DFT results

amorphous InGaZnO4 quenched at 270 K/ps, O atom (bonded to 2 Ga and 1 Zn; 2.08 Å from the defect) at interstitial H (charge -1; as a hydroxyl; nearest metals Zn at 2.5 Å, In at 2.7 Å, Ga at 2.9 Å, In at 3.0 Å and In at 3.0 Å); HSE06 on r2SCAN geometries (remark: such values missed their lab check; a learned potential made the glass; it may ionize in a larger cell; metals trap two of the electrons, and in HSE06 such forms are almost never as stable as charge +1); ¹⁷O quadrupole coupling constant (C_Q) 5.28 MHz
cubic Pt (Fm-3m, No. 225), foreign Ag atom on the (111) crystal face, unreconstructed vicinal (332) surface, close-packed B-type steps (triangular microfacet), terrace width 12.8 Å, Ag adatom in an fcc hollow site on the terrace, one per 8.3 Å of step length; GGA-PBEsol; height h above the ideal (unrelaxed) terrace 2.13 angstrom; nearest Ag–Pt separation 2.68 angstrom
polar Pca2₁ phase of ZrO2 with 3.12 cat.% Mg and compensating vacancies on 1.56% of O sites, εxx = εyy = -3% referred to the polar phase's (111) plane, this phase's own lowest-energy orientation, one SQS realization, Zr31MgO63; HSE06 on r2SCAN+rVV10 geometries (remark: not checked against measurements); calculated bandgap energy (counting any defect levels) 5.18 eV
an isolated pair of neutral Ni and Bi atoms, lowest electronic state found, head-on collision, by centre-of-mass energy; scalar-relativistic CCSD(T) (remark: not checked against measurements; lacks spin-orbit coupling, which matters here); distance of closest approach at 10 eV 1.627 angstrom; distance of closest approach at 30 eV 1.407 angstrom; distance of closest approach at 100 eV 1.147 angstrom; distance of closest approach at 300 eV 0.909 angstrom
CoCp2 adsorbed on bare C54-TiSi2(001), coverage 0.64 per nm², intact; optB88-vdW (remark: partly dissociated, with a bond stretched by over 18%; the thin slab distorts; the surface is metastable, as it has a lower form); shortest Co-Ti bond length between adsorbate and surface 2.54 angstrom
alpha-quartz SiO2, N–Mg defect pair (N(O)–Mg(Si)), charge +1, spin 1, about C1 symmetry, nucleus: O with 2 Si at 1.59 to 1.63 Å, 2.79 Å from the atom with the most spin; HSE; integrated p spin density inside the atomic PAW sphere 0.018 electrons
proton-transfer transition state of the gas-phase ligand exchange TiI4 + (CH3)3CNH2 → Ti((CH3)3CNH)I3 + HI, singlet PES; ωB97X-D3(BJ); unsigned imaginary frequency νi 970 1/cm; total Hirshfeld charge of the reactant 1 fragment -0.16 e
Al-Ta co-doped m-HfO2 (P21/c), 6.25 cat% Al and 6.25 cat% Ta, stress-free, Hf28Al2Ta2O64 SQS supercell, one configuration; r2SCAN+rVV10; Q_Bader(Al), mean 2.60 e; Q_Bader(Hf), mean 2.72 e; Q_Bader(Ta), mean 3.04 e; Q_Bader(O), mean -1.37 e
MFM capacitor at V = 0 (film: Pca21 Hf0.5Zr0.5O2 (001), both electrodes: TiN (111) with Ti termination), thickness 8 cation planes, ordered alloy, NaCl-type TiN strained to the film, abrupt single-domain model, cubic fluorite as the polarization reference, top interface with 1/2 additional O per outermost cation, polarization down (away from the top); TASK on r2SCAN+rVV10 geometries (remark: the same calculation in HSE06 missed its lab check; the film became distorted at an interface); n-type SBH (polarization away from the interface) 0.81 eV; n-type Schottky barrier with polarisation pointing towards the interface 0.63 eV; hole injection barrier at the electrode from which the polarization points away 4.51 eV; depth of the valence-band maximum below the electrode Fermi level (P toward the interface) 4.69 eV
aqueous oxidation of the Si-Si bond of Si(OH)-Si across the dimer of a nine-atom cage cut from Si(100) and capped with H (a cluster model of silicon) by peracetic acid, microsolvated by 3 additional H2O, c(etchant) = 1 mol/L, oxidation in multiple steps; ωB97M-V/SMD//B3LYP-D4 (remark: this method missed its lab check); electronic energy of the entrance-channel complex relative to the separated-reactant asymptote -48.5 kJ/mol; electronic energy of the first saddle point (Si–O bond making with H transfer) relative to the separated-reactant asymptote 10.4 kJ/mol; ΔEel(separated reactants → intermediate adduct) 4.4 kJ/mol; electronic energy of the second transition state relative to the separated reactants (Si-O forms, Si-Si breaks and O-O breaks) 13.5 kJ/mol; E_elec(PC) rel. to isolated reactants -562.1 kJ/mol
a-In–Ga–Zn–O with cation ratio In:Ga:Zn = 1:1:2, O atom (bonded to 1 Ga and 2 Zn at 1.85 to 2.03 Å), undefected host, quenched structure no. 2; HSE06 on r2SCAN geometries (remark: such values missed their lab check; a learned potential made the glass); ¹⁷O quadrupole coupling constant (C_Q) -3.56 MHz
transition state for the gas-phase abstraction reaction Si2H6 + H → SiH3SiH2 + H2, on the doublet potential energy surface; ωB97X-D3(BJ); unsigned imaginary frequency νi 930 1/cm; total Hirshfeld charge of the reactant 1 fragment 0.02 e; net spin population on the first reactant fragment 0.32